magnesium zinc oxide (MgZnO2) in P-4m2, (100) surface plane, 11.3 Å film
functional: r2SCAN
electron affinity: 3.38 eV

strontium oxide (SrO3) in Aea2, (010) surface plane, 12.9 Å film
functional: sX-LDA
electron affinity: 1.32 eV

LuSeO3Cl(010) slab in Pnma, 3.4 Å film
functional: r2SCAN
electron affinity: 1.94 eV

Si(010) slab in P2_1/m, 9.6 Å film, hydrogen-capped
functional: LDA
electron affinity: 3.47 eV

potassium gold silver oxide (K2AuAgO4) in Amm2, (010) surface plane, 4.3 Å film
functional: HSE06
electron affinity: 2.09 eV

VPtSe4 in C2/m, sheet, 1 layer
functional: BEEF-vdW
remark: doubtful: the cells may differ in a second way, such as a distortion that only some of them made, so their differences needn't come from the stated change
electron affinity: 4.91 eV

Sr2ZnPAs(100) slab in Cmc2_1, 8.4 Å film
functional: PBEsol
electron affinity: 2.57 eV

B5As3Sb2 in C2, (100) surface, 11.7 Å film
functional: r2SCAN
electron affinity: 5.05 eV

cubic Li2S(110) slab, 12.0 Å film
functional: vdW-DF
electron affinity: 1.66 eV

LaTlSSe(11-20) slab in R3m, 6.4 Å film
functional: rMS-RPBEl
electron affinity: 2.50 eV

rock-salt ZnO(110) slab in Fm-3m, 7.6 Å film
functional: r2SCAN
electron affinity: 4.98 eV
lab value: ZnO (P63mc): electron affinity 4.2 eV (approximate)

scandium gallium aluminum oxide (ScGaAl2O6) in P-3m1, (10-10) surface plane, 5.4 Å film
functional: r2SCAN
electron affinity: 3.84 eV

potassium magnesium tin telluride (K2MgSnTe4) in I-42m, (100) surface plane, 4.3 Å film
functional: PBEsol+D3(BJ)
electron affinity: 3.81 eV

BeZnTe2 in Pmc21, (010) surface, 7.1 Å film
functional: r2SCAN
electron affinity: 3.00 eV

Cu2HgGeS3Te in Cm, (010) surface, 11.9 Å film
functional: r2SCAN
electron affinity: 4.79 eV

HgZn2S2Se(11-20) slab in R3m, 7.9 Å film
functional: HSE06
electron affinity: 3.89 eV

lanthanum cobalt nitride (LaCoN3) in P-1, (100) surface plane, 16.2 Å film
functional: mTASK
electron affinity: 1.43 eV

Ba3MnSb2O6(10-10) slab in P-3m1, 10.0 Å film
functional: HSE06
electron affinity: 2.18 eV

Ag2TeS(100) slab in Cmc2_1, 11.1 Å film
functional: r2SCAN
electron affinity: 4.40 eV

ScSeS(001) slab in C2/m, 15.1 Å film
functional: r2SCAN+SOC
electron affinity: 4.34 eV

magnesium cadmium telluride (Mg4CdTe5) in R3m, (11-20) surface plane, 9.1 Å film
functional: vdW-DF-C09
electron affinity: 3.36 eV

potassium zinc antimonide (K4ZnSb2) in R-3m, (10-10) surface plane, 8.6 Å film
functional: BEEF-vdW
electron affinity: 2.43 eV

magnesium lead selenide (MgPb4Se5) in C2/m, (100) surface plane, 18.3 Å film
functional: r2SCAN
electron affinity: 3.38 eV

lithium zinc chloride (LiZnCl3), two-dimensional crystal
functional: HSE06
electron affinity: 2.55 eV

Ag2HgGeSSe3(010) slab in Cm, 4.1 Å film
functional: PBEsol
electron affinity: 4.03 eV

Al2SbBi(110) slab in I-42d, 13.3 Å film
functional: r2SCAN
electron affinity: 3.96 eV

Ag2TeS3(010) slab in Cc, 5.7 Å film
functional: HSE06
electron affinity: 3.39 eV

rubidium silver rhodium chloride (Rb2AgRhCl6), (10-10) surface slab, about 12 Å thick (on the ordered crystal's own axes), with Na for the outermost Rb
functional: HSE06
electron affinity: 3.78 eV

lithium gold sulfide (LiAuS2) in C2/m, (110) surface plane, 12.6 Å film
functional: r2SCAN
electron affinity: 4.99 eV

CaPb2O2Cl2, Sn_Pb defect in a sheet, 1 in 10
functional: PBEsol
remark: doubtful
electron affinity: 3.17 eV

intermetallic K4CdBi2(11-20) slab in R-3m, 12.2 Å film
functional: r2SCAN
electron affinity: 2.45 eV

Hg3SeTe2 in I-4m2, (100) surface, 9.1 Å film
functional: HSE03
electron affinity: 4.32 eV